Computed values

compound  space group  system  theory  result
orthorhombic AlMg14Zr  #38  Ag at the Mg position (AgMg) (site 5 of 7), sublattice concentration 1/28  r²SCAN  mean density of states in a window of roughly ±0.4 eV centred on E_F 0.421 states/eV per atom
rhombohedral indium(II) selenide  -  Ta at the Se position (TaSe) (site 2 of 2), sublattice concentration 1/14  PBEsol+SOC  net spin magnetic moment per cell 0.936 μ_B; maximum atom-resolved spin moment 0.395 μ_B; largest magnitude of the atomic orbital moment μ_L 0.427 μ_B